| Crystal | Case | Functional | Remark | C 2p AO contribution to the excess-electron MO (optimized anion) [%] | N 2p AO contribution to the excess-electron MO (optimized anion) [%] | H 1s AO contribution to the excess-electron MO (optimized anion) [%] | C 2s AO contribution to the excess-electron MO (optimized anion) [%] | Excess-electron MO fraction outside the free atoms' occupied AO shells (optimized anion) [%] | RMS radius of the excess-electron orbital in the relaxed anion [angstrom] |
|---|---|---|---|---|---|---|---|---|---|
| gaseous BMe2(Me-amd) | name: (N,N'-dimethylacetamidinato)dimethylborane | ωB97M-V//ωB97X-D3(BJ) | the ion is at best metastable | 42 | 25 | 11 | 7 | 12 | 2.2 |
| gaseous BCl2(iPr-amd) | name: dichloro(N,N'-diisopropylacetamidinato)borane | ωB97M-V//ωB97X-D3(BJ) | - | 48 | 26 | 7 | 6 | 6 | 1.9 |